DFT results

Within ωB97X-D3(BJ), gaseous GaMe(tBu)⁻ (singlet, anion of: (tert-butyl)(methyl)gallium) is found to have a zero-point energy of 4.180 eV.

gaseous Ni(iPr-amd)⁺ (triplet, cation of: (N,N'-diisopropylacetamidinato)nickel) was studied in ωB97X-D3(BJ), where its zero-point energy equals 6.673 eV.